Compound  Symmetry  Case  Functional  Remark  Result
KFeCl$_{4}$  I-4  -  r2SCAN+U  -  calculated density 2.22 g/cm^3; energy above the lowest-energy combination of other phases 25 meV/atom
La6PdI10  P-3m1  -  r2SCAN+rVV10  the magnetic order is undecided  highest magnetic moment on any atom 0.37 Bohr magnetons; μ$_{0M}$ 0.00 T; spin polarization ratio at the Fermi energy (absolute value) 0.0 %; FM stabilisation energy against the most favourable competing order -1 meV per magnetic atom
Rb$_{2}$CuAuSe$_{2}$  P2/m  -  r2SCAN  -  calculated density 5.27 g/cm^3; cohesive energy E$_{c}$ 3.15 eV/atom
RbBiMgMnO6  P312  -  r2SCAN+rVV10  -  atomic volume 16 Å³ per atom
K2Ag2F9  C2/m  -  r2SCAN  -  formation enthalpy -1.7 eV/atom
KLi2Bi  Fm-3m  -  r2SCAN with spin-orbit coupling  -  Δ$_{SO}$ (r2SCAN+SOC) 1.91 eV; r2SCAN spin splitting at the valence band maximum 0.000 meV; Rashba parameter at the VBM (r2SCAN) 0.00 eV Å; r2SCAN spin splitting at the conduction band minimum 0.000 meV; Rashba parameter at the conduction band minimum (r2SCAN) 0.00 eV Å
EuTaCN  R3m  -  r2SCAN  -  shear modulus 139 GPa; E 337 GPa
ThTe$_{3}$  P2$_{1}$/m  start: r²SCAN  GW (G0W0@r2SCAN)  -  calculated electronic band gap 1.3 eV
K2NaBi  P63/mmc  -  r2SCAN+rVV10  -  calculated density 3.33 g/cm^3; energy above the lowest-energy combination of other phases -10 meV/atom; cohesive energy E$_{c}$ 1.91 eV/atom
Li$_{3}$La$_{3}$Sb$_{4}$  I-43d  -  HSE06  -  calculated electronic band gap 0.6 eV
Ca$_{4}$SeS$_{3}$  I-43m  -  r2SCAN+rVV10  -  calculated density 2.96 g/cm^3; energy above the lowest-energy combination of other phases 6 meV/atom; cohesive energy E$_{c}$ 5.04 eV/atom
Cs$_{2}$ZnCo$_{2}$Te$_{4}$  P4$_{2}$/nnm  transition: Néel  r2SCAN+rVV10 fit to orders  -  molecular-field Néel point (fit to ordered spin states) 423 K; θ$_{CW}$ (fit to energies of magnetic configurations) -581 K; magnon bandwidth W from a fit to the energies of magnetic configurations 79 meV; magnon velocity from energy mapping 27.7 km/s